First-principles data

wurtzite ZnO, nearest-neighbor V_O–S_O pair, Cs geometry, charge q = 0
functional: PBEsol at r2SCAN's lattice
⟨d(S–Zn)⟩ over 4 Zn neighbors of the defect S: 2.253 Å